First-principles data

rhombohedral Ba3Mn2PtO9(10-11) in R-3m, outermost layer BaO, subsurface Ba, from the bulk band edges by r2SCAN+U -> ionization potential 3.6 eV
Sn2(BF4)F3 in Pnma, (100) surface, ending in 2 F over SnB, F, 2 F, F and F, from the bulk band edges by HSE06 -> ionization potential 7.7 eV
BaSi6ON8 in Imm2, (110) surface, ending in half a plane of Ba over N, from the bulk band edges by HSE06 -> ionization potential 5.6 eV
orthorhombic BiCuPdS3(010) in P212121, outermost layer BiCuPdS3, subsurface BiCuPdS3, pattern: 2 of 2 that end so, from the bulk band edges by HSE06 -> ionization potential 5.8 eV
monoclinic MgB2O4(110) in C2/c, outermost layer O, subsurface B, from the bulk band edges by r2SCAN -> ionization potential 7.8 eV
ZnO in F-43m, (110) surface, ending in ZnO over ZnO, from the bulk band edges by HSE06 -> ionization potential 7.0 eV [measured: ZnO (P63mc): ionisation energy 7.47 eV (valence band maximum relative to vacuum)]
pavonite (AgBi3S5), (010) facet, outermost layer AgBi3S5, subsurface AgBi3S5, from the bulk band edges by r2SCAN -> ionization potential 4.9 eV
tetragonal Ta4Rh5Sb5(120) in I-4, outermost layer Ta4Rh5Sb5, subsurface Ta4Rh5Sb5, from the bulk band edges by r2SCAN -> ionization potential 4.9 eV